Computed values

triclinic Ba11W4O23 in #1 was studied in HSE06 hybrid DFT, where its magnetic moment equals 0.0 μ_B/atom.

triclinic PbZr15O32 in #1 was studied in r2SCAN meta-GGA, where its ΔHf equals -3.6 eV per atom.

Within band alignment in G0W0 (on r2SCAN's bands), a (10-1) slab of monoclinic KAgBi2O4 in #5 (remark: a learned potential puts a cut that couldn't be used 0.06 J/m² lower) is found to have an ionization energy (G0W0) of 6.29 eV and a G0W0 electron affinity of the most stable surface of 3.89 eV.

orthorhombic CsLa3O5 in #62 was studied in HSE06 hybrid DFT, where its calculated energy band gap equals 4.9 eV.

Within r2SCAN meta-GGA, monoclinic W11Mo5 in #6 is found to have an incompressibility of 305 GPa.

Within r2SCAN+rVV10, tetragonal Ba7Bi3O2 in #139 is found to have a V/N of 35 Å³/atom.

triclinic NaMg2Si3O8(OH) in #2 was studied in TASK, where its calculated energy band gap equals 7.4 eV.

trigonal Cs3Te2S in #157 was studied in r2SCAN+rVV10, where its ΔHf equals -1.1 eV per atom.

Within r2SCAN+rVV10, I-copper(I) tetrathiomolybdate is found to have a V/N of 21 Å³/atom.

SrHf4N5 in I4/m was studied in r2SCAN meta-GGA, where its G equals 156 GPa and its Young's modulus E equals 382 GPa.

Within r2SCAN meta-GGA, a (110) slab of orthorhombic NiRhSi2 in #26 is found to have a r²SCAN adsorption energy of H2O of -0.61 eV, a r²SCAN adsorption energy of NH3 of -1.11 eV and an E_ads(H2O) − E_ads(NH3) (r2SCAN) of 0.501 eV.

Within r2SCAN+rVV10, a (001) slab of orthorhombic BaSm2S4 in #62 (remark: about 1.5 eV less on a face of like energy; 4f levels left out) is found to have a CBM depth below vacuum (semi-local functional) of 4.02 eV and an ionisation energy I at the semilocal level of 6.02 eV.

Within r2SCAN meta-GGA, orthorhombic BaIn in #63 is found to have a ΔHf of -0.6 eV per atom.

Al4SnC4 in P63mc was studied in r2SCAN+rVV10, where its V/N equals 12 Å³/atom.

orthorhombic Ba2Sb2O7 in #74 was studied in HSE06 hybrid DFT, where its calculated direct gap Eg^dir equals 3.28 eV.

Within r2SCAN meta-GGA, a (20-1) slab of monoclinic La2Al7 in #12 is found to have a surface energy γ of 0.9 J/m2.